Computed values

BiSbS3 in R3m; r2SCAN+rVV10; mass density: 5.61 g/cm^3; energy relative to competing phases: 60 meV/atom; E_coh: 3.24 eV atom⁻¹
Mg7Ge9O24 in R3; r²SCAN; mass density: 5.04 g/cm^3; energy relative to competing phases: 68 meV/atom; E_coh: 5.07 eV atom⁻¹
Cs2BaZn4Ga4Sb8O32 in P1; r²SCAN; mass density: 6.12 g/cm^3; energy relative to competing phases: 53 meV/atom; E_coh: 4.36 eV atom⁻¹
Pd11Ag24I in Cm; r²SCAN; mass density: 10.67 g/cm^3; energy relative to competing phases: 58 meV/atom; E_coh: 3.23 eV atom⁻¹; Fermi-level density of states: 0.28 per eV per atom
Ti4Bi3O2 in P4/mmm; r²SCAN; mass density: 7.12 g/cm^3; energy relative to competing phases: 96 meV/atom; E_coh: 4.73 eV atom⁻¹; Fermi-level density of states: 0.46 per eV per atom
TiS in Pmmn; r2SCAN+rVV10; mass density: 4.52 g/cm^3; energy relative to competing phases: 83 meV/atom; E_coh: 5.61 eV atom⁻¹; Fermi-level density of states: 0.21 per eV per atom [expt.: TiS (rhombohedral, high temperature form): density = 4.5 g/cm³]
MgHfO3 in R3c; r2SCAN+U; mass density: 7.33 g/cm^3; energy relative to competing phases: 32 meV/atom
Hf3ZrO8 in I-42m; r²SCAN; mass density: 9.37 g/cm^3; energy relative to competing phases: 43 meV/atom; E_coh: 7.70 eV atom⁻¹
HgIn4Te3 in P2/c; r2SCAN+rVV10; mass density: 7.40 g/cm^3; energy relative to competing phases: 42 meV/atom; E_coh: 2.65 eV atom⁻¹; Fermi-level density of states: 0.31 per eV per atom
Ba14Ag14Sb13N in P3; HSEsol; mass density: 6.61 g/cm^3; energy relative to competing phases: 65 meV/atom
K2SrTeI2 in Ibam; r2SCAN+rVV10; mass density: 3.72 g/cm^3; energy relative to competing phases: 43 meV/atom; E_coh: 3.29 eV atom⁻¹
AcSiSe3 in P21/c; r2SCAN+rVV10; mass density: 5.94 g/cm^3; energy relative to competing phases: -91 meV/atom; E_coh: 4.86 eV atom⁻¹
BaMg2AlSb3 in C2/m; r2SCAN+rVV10; mass density: 4.22 g/cm^3; energy relative to competing phases: 75 meV/atom; E_coh: 3.25 eV atom⁻¹
Sc6Ge2VS6 in Fm-3m; r²SCAN; mass density: 3.72 g/cm^3; energy relative to competing phases: 47 meV/atom; E_coh: 5.38 eV atom⁻¹; Fermi-level density of states: 0.04 per eV per atom
VNiPt in Imm2; r²SCAN; mass density: 13.15 g/cm^3; energy relative to competing phases: 27 meV/atom; E_coh: 5.45 eV atom⁻¹; Fermi-level density of states: 0.77 per eV per atom
Rb7InTe4 in R-3m; r2SCAN+rVV10; mass density: 3.46 g/cm^3; energy relative to competing phases: 70 meV/atom; E_coh: 2.57 eV atom⁻¹
TlGeSbO6 in P312; r²SCAN; mass density: 7.66 g/cm^3; E_coh: 4.27 eV atom⁻¹
WO2 in R3m; r2SCAN+D4; mass density: 10.40 g/cm^3 [expt.: WO2 (P21/c): density = 10.8 g/cm³]
RhAgCdSi in F-43m; r²SCAN; mass density: 9.26 g/cm^3; energy relative to competing phases: 493 meV/atom; E_coh: 3.48 eV atom⁻¹; Fermi-level density of states: 0.51 per eV per atom
BeHf8Te4 in I-42m; r2SCAN+rVV10; mass density: 10.52 g/cm^3; E_coh: 5.58 eV atom⁻¹; Fermi-level density of states: 0.30 per eV per atom
Zr3Ti2Si3 in Pnma; r²SCAN; mass density: 5.23 g/cm^3; energy relative to competing phases: 145 meV/atom; E_coh: 5.80 eV atom⁻¹; Fermi-level density of states: 0.50 per eV per atom
Ni2IrPt in P4/mmm; r²SCAN; mass density: 16.39 g/cm^3; energy relative to competing phases: 36 meV/atom; E_coh: 5.57 eV atom⁻¹; Fermi-level density of states: 0.76 per eV per atom
Ba3Te2O9 in P63/mmc; r²SCAN; mass density: 5.90 g/cm^3; energy relative to competing phases: 54 meV/atom; E_coh: 4.69 eV atom⁻¹
CsPb26Se26Br in Fm-3m; HSEsol; mass density: 8.15 g/cm^3; energy relative to competing phases: 25 meV/atom